compound	symmetry	case	functional	computed Eg [eV]	measured
Ba2TiSnO6	P4/mmm	-0.75% biaxial strain in the (001) plane	DFT-HSE06	3.62	-
WMoTe4	P-6m2	-	GW (G0W0 from PBE)	1.09	-
SiSnO4	P-4m2	-	WC	1.46	-
sphalerite zinc telluride	-	+0.8% biaxial strain in the (001) plane	GW (G0W0 from PBE)	2.18	unstrained ZnTe (cubic, F-43m): band gap = 2.26 eV (300 K)